DFT results

Formula	Symmetry	System	Functional	Result
coloradoite (mercuric telluride)	-	Sb dopant on a Hg site (SbHg), 1 in 16	PET-OMat-S (machine-learned potential)	energy of substitution 0.8 eV
tetragonal TiNbMoAl	P4mm, #99	-	PBEsol	elastic stiffness c13 118.7 GPa; elastic stiffness c33 222.7 GPa; elastic stiffness c44 78.83 GPa; VRH Poisson's ratio 0.300; aggregate compressional wave velocity VP 6.224 km/s; transverse elastic wave velocity in the polycrystal 3.329 km/s
hexagonal Nb4ZnSnC2	P-6m2, #187	-	HSE03	N(E) within ~0.4 eV of EF 0.412 states/eV per atom
(100)-oriented monoclinic CoMnS3 surface	P2_1/m, #11	17.0 Å film	PBEsol	γ_surf 0.8 J/m2
trigonal ordered PtS0.25Se1.25Te0.5	P3m1, #156	I dopant on a Te site (ITe) (site 1 of 2), 1 in 6	r2SCAN+D3(BJ)	cell parameter a 3.792 Å; lattice constant c 20.75 Å; mean distance between the dopant and its 3 nearest neighbours 2.751 Å; volumetric strain based on volume per atom 1.320 %
La6AgIn5	-	thin (010)-oriented layer, about 8 Å thick ({110} on the underlying cubic axes), with Al for the outermost In	WC	E_vac − EF 2.9 eV
AgCu4F8	C2/m	neutral Ag-on-Cu antisite (site 1 of 2), 26-atom cell	r²SCAN	total spin moment per cell 6 Bohr magnetons; maximum atom-resolved spin moment 0.737 Bohr magnetons
cubic Ta3V	Fm-3m, #225	-	MACE-MPA-0 (machine-learned potential)	heat of formation 0.0 eV atom⁻¹